At the HSE06-D3(BJ)//r²SCAN+rVV10 with a ωB97M-V cluster correction level, the etch step (*Ge)3Ge(OH) + H2O(g) → (*Ge)2Ge(OH)2 + *GeH (H2O breaking the Ge-Ge back bond) on (111)-oriented germanium in which every top surface atom carries one H atom (1.25 nm² surface cell) (remark: not checked against measurements) shows an adsorption energy before reaction (negative if bound) of -0.34 eV and a reaction energy (from the separated reactants to the product) of 0.66 eV.
According to r²SCAN+rVV10, a polar o-phase (Pca21) ZrO2 (100) film with 6 layers of metal ions and vacuum on both sides (polarization axis c, 1×2 in-plane supercell, no surface passivation, 1 Zr replaced by Mg plus 1 O vacancy per 51 Å², substitution one cation layer below the outermost) (remark: not checked against measurements) has a mean change on doping in the bond vectors of cation layer 1 (counted from the face near the dopants) of 0.61 Å, a mean change on doping in the bond vectors of cation layer 2 (counted from the face near the dopants) of 0.60 Å, a mean change on doping in the bond vectors of cation layer 3 (counted from the face near the dopants) of 0.18 Å, a mean change on doping in the bond vectors of cation layer 4 (counted from the face near the dopants) of 0.07 Å, a mean change on doping in the bond vectors of cation layer 5 (counted from the face near the dopants) of 0.05 Å and a mean change on doping in the bond vectors of cation layer 6 (counted from the face near the dopants) of 0.03 Å.
At the HSE06 hybrid DFT level, C on Si's site next to C on Si's site in diamond cubic Si (Fd-3m) (net spin 0 μB at charge 0 and 1 μB at charge -1) (remark: the spin is unsure; may be a broken-symmetry spin state; the pair isn't bound at some charges; such barriers missed their lab check, and real ones can be far lower) shows a Marcus capture barrier (hole capture at charge -1) of 0.62 eV.
At the r2SCAN meta-GGA level, the 12 O atoms (those within 4 Å of the defect) at an O vacancy (charge 0; the missing O was bonded to 2 In and 1 Zn; nearest metals Zn at 1.3 Å, In at 2.1 Å, In at 2.2 Å, Ga at 2.9 Å and Ga at 3.0 Å) in amorphous InGaZnO_x (In/Ga/Zn molar ratio 2/1/3) (remark: not checked against measurements; a learned potential made the glass) shows a mean initial-state O 1s binding-energy shift (relative to the same atoms without the defect) of 0.02 eV.
According to PBEsol on HSE06 geometries, Sn(P) in zinc-blende gallium monophosphide (charge +1, spin 1, about C3v symmetry, nucleus: Ga with 3 P at 2.32 to 2.34 Å and 1 Sn at 2.64 Å, 2.64 Å from the atom with the most spin, mean of 3 alike) (remark: the ground state is unsure; the isotropic part lacks core polarization) has an isotropic ⁶⁹Ga hyperfine coupling a of 14.0 MHz and an axial ⁶⁹Ga hyperfine coupling b (A∥ = a + 2b) of 17.2 MHz.
At the rev-vdW-DF2 level, an ordered monolayer of the thiol C18H38S (R-SH → RS* + H*, R = octadecyl, H* on a surface anion) on bare β-Ga2O3(010) (2.91 molecules per nm², 2 per cell) (remark: this kind of calculation missed its lab check) shows a monolayer thickness (from the uncoated surface's top atom to the molecules', not counting H) of 14.1 Å.
According to LDA on r²SCAN+rVV10 geometries, a free-standing (0001) film of 7 cation layers cut from wurtzite (P63mc) AlN (2×2 cell, with 3 × (OH⁻ added on the positive face and H⁺ added on the negative face), doped with 1 Lu for Al per 33 Å² cell, dopants in the outermost cation layer at the polarization's positive face) (remark: not checked against measurements; includes a lasting rearrangement of the host; sensitive to the arrangement of H) has a change on doping in the vacuum-level step (polarization's positive face minus polarization's negative face) of -0.19 eV.
At the DD-r²SCAN level, N(O) in ordered Hf0.5Zr0.5O2 (#7) (at an O site coordinated by 2 Hf and 2 Zr (mean distance 2.19 Å), magnetic moment 0 μB in charge state +7 and 1 μB in charge state +6, metastable configuration in charge state +6) (remark: it has rearranged away from the named sites; one charge is never the lowest (negative U); an unsure charge correction; a lower structure may be missing; such barriers missed their lab check, and real ones can be far lower) shows a Marcus capture barrier (electron capture at charge +7) of 0.25 eV.